Simulation summary

crystal; case; theory; remark; LTC at 300 K with the defect modelled solely by its mass difference ΔM [W m⁻¹ K⁻¹]
4H-silicon carbide; Rh_C defect, 4H structure, rhodium relaxes away from the quasi-cubic carbon site, net charge -1, 1 × 10^20 defects/cm^3, ignoring scattering by free carriers, mean over all directions; HSE06 (partly with r2SCAN force constants) + T-matrix and Boltzmann transport; "the same calculation in r2SCAN missed its lab check on dopants that give free carriers; from a small supercell, whose images affect the defect strongly"; 175